Calculated properties

We ran r²SCAN on monoclinic PdNiSi2 (#11) (+4.5% isotropic strain within the (001) plane) and found that its mean density of states in a window of roughly ±0.2 eV centred on E_F is 0.284 states/eV per atom.

When tetragonal ordered Hg0.75Zn0.25Te (#115) is calculated with PET-OMAD-S (machine-learned potential) (remark: without LO-TO splitting), the maximum zone-center phonon frequency (no LO-TO splitting) is 172 cm^-1.